First-principles data

Calculations on V5CoGa4 (P4/m) with r2SCAN meta-GGA yield a modulus of rigidity of 66 GPa and a Young's modulus of 170 GPa.

With r2SCAN+U, we obtain for cubic HgFeVO<sub>4</sub> (F-43m, no. 216) a modulus of rigidity of 16 GPa and a Young's modulus of 47 GPa.

With r2SCAN+U, we obtain for orthorhombic CaCuO<sub>2</sub> (Cmmm, no. 65) a modulus of rigidity of 40 GPa and a Young's modulus of 109 GPa.

Calculations on trigonal Sr<sub>5</sub>CaRu<sub>3</sub>H<sub>18</sub> (P3m1, no. 156) with r2SCAN meta-GGA yield a modulus of rigidity of 36 GPa and a Young's modulus of 87 GPa.

Calculations on trigonal CaBe<sub>2</sub>P<sub>2</sub> (P-3m1, no. 164) with r2SCAN meta-GGA yield a modulus of rigidity of 66 GPa and a Young's modulus of 157 GPa.

With r2SCAN meta-GGA, we obtain for monoclinic Ti<sub>2</sub>V<sub>3</sub>N<sub>5</sub> (C2/m, no. 12) a modulus of rigidity of 190 GPa and a Young's modulus of 463 GPa.

With r2SCAN meta-GGA, we obtain for antifluorite Li<sub>2</sub>Se (Fm-3m, no. 225) a modulus of rigidity of 29 GPa and a Young's modulus of 67 GPa.

With r2SCAN meta-GGA, we obtain for orthorhombic LiBa<sub>3</sub>Ni<sub>2</sub>N<sub>3</sub> (Cccm, no. 66) a modulus of rigidity of 29 GPa and a Young's modulus of 75 GPa.

Calculations on MnInF3 (Pm-3m) with r2SCAN+U yield a modulus of rigidity of 26 GPa and a Young's modulus of 71 GPa.

With r2SCAN+U, we obtain for rhombohedral CrWF<sub>6</sub> (R32, no. 155) a modulus of rigidity of 27 GPa and a Young's modulus of 65 GPa.

With r2SCAN meta-GGA, we obtain for Co2FeGe (Cmcm) a modulus of rigidity of 96 GPa and a Young's modulus of 247 GPa.

Calculations on monoclinic Sr<sub>2</sub>LaSbO<sub>6</sub> (P2<sub>1</sub>/c, no. 14) with r2SCAN meta-GGA yield a modulus of rigidity of 59 GPa and a Young's modulus of 153 GPa.

Calculations on tetragonal NiPt<sub>2</sub>Zn (P4/mmm, no. 123) with r2SCAN meta-GGA yield a modulus of rigidity of 78 GPa and a Young's modulus of 208 GPa.

Calculations on tetragonal Cu<sub>2</sub>Be<sub>7</sub>O<sub>9</sub> (P-4b2, no. 117) with r2SCAN+U yield a modulus of rigidity of 130 GPa and a Young's modulus of 325 GPa.

With r2SCAN meta-GGA, we obtain for orthorhombic Nb<sub>3</sub>GaGe (Pmc2<sub>1</sub>, no. 26) a modulus of rigidity of 105 GPa and a Young's modulus of 265 GPa.

Calculations on FeN (P42/mmc) with r2SCAN meta-GGA yield a modulus of rigidity of 52 GPa and a Young's modulus of 143 GPa.

Calculations on monoclinic Be<sub>2</sub>V(PO<sub>4</sub>)<sub>2</sub> (P2<sub>1</sub>/c, no. 14) with r2SCAN+U yield a modulus of rigidity of 62 GPa and a Young's modulus of 156 GPa.

Calculations on triclinic Cu<sub>4</sub>FeTiO<sub>6</sub> (P-1, no. 2) with r2SCAN+U yield a modulus of rigidity of 37 GPa and a Young's modulus of 100 GPa.

With r2SCAN meta-GGA, we obtain for tetragonal BaMgSbF (P4/nmm, no. 129) a modulus of rigidity of 25 GPa and a Young's modulus of 64 GPa.

With r2SCAN meta-GGA, we obtain for monoclinic VMoAlGe<sub>3</sub> (C2, no. 5) a modulus of rigidity of 103 GPa and a Young's modulus of 251 GPa.

With r2SCAN meta-GGA, we obtain for orthorhombic Ti<sub>2</sub>P (Pnnm, no. 58) a modulus of rigidity of 97 GPa and a Young's modulus of 242 GPa.

Calculations on ZrMnSi2 (Immm) with r2SCAN meta-GGA yield a modulus of rigidity of 111 GPa and a Young's modulus of 261 GPa.

Calculations on monoclinic Li<sub>3</sub>CaCuTe<sub>3</sub> (P2<sub>1</sub>/m, no. 11) with r2SCAN+rVV10 yield a modulus of rigidity of 23 GPa and a Young's modulus of 58 GPa.

With r2SCAN meta-GGA, we obtain for rhombohedral MgHgO<sub>2</sub> (R-3m, no. 166) a modulus of rigidity of 29.4 GPa and a Young's modulus of 80.9 GPa.